DFT results

compound; symmetry; system; method; result
Mg2PtSn2; C2/m; -; r2SCAN; "field gradient Vzz (Pt) -12.6 ×10²¹ V/m²; field gradient's asymmetry (Pt) 0.38"
magnesium zinc oxide (Mg3ZnO4); P4/mmm; Gd(Zn), in the growth that favours it most; r2SCAN with HSE06 band edges; "formation energy with Fermi level at valence band top (charge +1) -0.69 eV; formation energy with Fermi level at valence band top (charge 0) 3.80 eV"
quartz-type boron arsenate; -; electron transport; HSE06 + spin-orbit coupling; Seebeck coefficient at 600 K (doping 1e+21 per cm³) -32 μV/K
tellurium pentoxide; P2_1; -; r2SCAN; "rms displacement at 298 K (Te, a) 0.068 Å; rms displacement at 298 K (Te, b) 0.072 Å; rms displacement at 298 K (Te, c) 0.073 Å; rms displacement at 298 K (O, a) 0.088 Å; rms displacement at 298 K (O, b) 0.097 Å; rms displacement at 298 K (O, c) 0.092 Å"